DFT results

TiMnO4 (P2/c), neutral Ti vacancy, 24-atom cell
functional: r2SCAN+rVV10
remark: not the ground state
net spin magnetization integrated over the cell: 8 μB
maximum spin magnetic moment on a single atom: 2.406 μB

CuAsSe2 (Pnma), Mn substituting for Cu, 12.5% Mn
functional: r2SCAN+D3(BJ)
remark: doubtful: the moment doesn't fit the electron count, so bands are partly filled on this k-mesh
net spin magnetization integrated over the cell: 4.915 μB
maximum spin magnetic moment on a single atom: 4.301 μB